Simulation summary

crystal; space group; method; result
intermetallic NiRhGaAl; Pmmm; r2SCAN; "interband ε2 at 3 eV 9.4; interband ε2 at 5 eV 7.1"
Ag2CuSiTe4; I-4; r2SCAN+rVV10; "interband ε2 at 0.5 eV 20; interband ε2 at 0.75 eV 9.3; interband ε2 at 1 eV 4.7; interband ε2 at 1.25 eV 2.8; interband ε2 at 1.5 eV 1.3; interband ε2 at 2 eV 3.9"
intermetallic LaRuSn2; Cmcm; r2SCAN; "interband ε2 at 0.5 eV 48; interband ε2 at 0.75 eV 31; interband ε2 at 1 eV 25; interband ε2 at 1.25 eV 20; interband ε2 at 1.5 eV 16; interband ε2 at 2 eV 11"
lanthanum platinum arsenide (La5Pt2As); I4/mcm; r2SCAN; "interband ε2 at 0.5 eV 90; interband ε2 at 0.75 eV 56; interband ε2 at 1 eV 42; interband ε2 at 1.25 eV 31; interband ε2 at 1.5 eV 21; interband ε2 at 2 eV 12"
intermetallic LaMgPt4Al2; R-3m; r2SCAN; "interband ε2 at 3 eV 7.8; interband ε2 at 5 eV 6.0"
intermetallic La4IrPtAu2; P2/m; r2SCAN; "interband ε2 at 0.5 eV 36; interband ε2 at 0.75 eV 19; interband ε2 at 1 eV 25; interband ε2 at 1.25 eV 31; interband ε2 at 1.5 eV 35; interband ε2 at 2 eV 13"
intermetallic Sr3Ag4Al4; I-43m; r2SCAN; "interband ε2 at 0.5 eV 27; interband ε2 at 0.75 eV 40; interband ε2 at 1 eV 45; interband ε2 at 1.25 eV 28; interband ε2 at 1.5 eV 21; interband ε2 at 2 eV 21"
La2RuPd; P4/mmm; r2SCAN; "interband ε2 at 0.5 eV 56; interband ε2 at 0.75 eV 65; interband ε2 at 1 eV 52; interband ε2 at 1.25 eV 31; interband ε2 at 1.5 eV 25; interband ε2 at 2 eV 24"
intermetallic La3Pd7Ga4; C2/m; r2SCAN; "interband ε2 at 3 eV 13; interband ε2 at 5 eV 6.6"
Nb14MoPd; P4/mmm; r2SCAN; "interband ε2 at 3 eV 17; interband ε2 at 5 eV 17"
La4Zn2GaAl; R-3m; r2SCAN; "interband ε2 at 0.5 eV 63; interband ε2 at 0.75 eV 36; interband ε2 at 1 eV 36; interband ε2 at 1.25 eV 39; interband ε2 at 1.5 eV 34; interband ε2 at 2 eV 24"
scandium ruthenium germanide (Sc2RuGe); P4/mmm; r2SCAN; "interband ε2 at 0.5 eV 4.9; interband ε2 at 0.75 eV 28; interband ε2 at 1 eV 36; interband ε2 at 1.25 eV 41; interband ε2 at 1.5 eV 34; interband ε2 at 2 eV 22"
intermetallic Zr12AuAl3; P4/mmm; r2SCAN; "interband ε2 at 0.5 eV 72; interband ε2 at 0.75 eV 69; interband ε2 at 1 eV 53; interband ε2 at 1.25 eV 41; interband ε2 at 1.5 eV 34; interband ε2 at 2 eV 20"
Ag4In2Ga; P3m1; r2SCAN; "interband ε2 at 0.5 eV 123; interband ε2 at 0.75 eV 75; interband ε2 at 1 eV 47; interband ε2 at 1.25 eV 35; interband ε2 at 1.5 eV 24; interband ε2 at 2 eV 15"
platinum aluminum silicide (Pt7AlSi2); I4/mmm; r2SCAN; "interband ε2 at 3 eV 14; interband ε2 at 5 eV 6.9"
magnesium platinum copper boride (Mg2Pt5CuB2); P4/mbm; r2SCAN; "interband ε2 at 3 eV 13; interband ε2 at 5 eV 6.1"